DFT results

r2SCAN+rVV10 run on a parallel bilayer of BN with its upper layer shifted 1/6 of the cell's long diagonal from Ab Ab stacking, under a vertical pressure of 1 GPa, sites lettered from the bottom, anions in capitals, Ab Bc is at 1/3 (remark: not checked against measurements) finished: energy (enthalpy) relative to Ab Bc stacking = 20.22 meV per unit cell, interlayer spacing between the facing atomic planes = 3.344 Å, electrostatic potential step (vacuum above minus below) = 35.0 mV